DFT results

diffusion of zirconium in bulk ruthenium / GGA-PBEsol (remark: the same calculation in r2SCAN missed its lab check) / energy of substitutional Zr relative to the lowest-energy Zr configuration there: 0.00 eV / energy of the Zr_Ru–V_Ru pair relative to the most stable Zr state there: 2.60 eV
Zr diffusion in fcc Rh (bulk) / r2SCAN meta-GGA (remark: this method missed its lab check) / energy of substitutional Zr relative to the lowest-energy Zr configuration there: 0.00 eV / energy of the Zr_Rh–V_Rh pair relative to the most stable Zr state there: 1.65 eV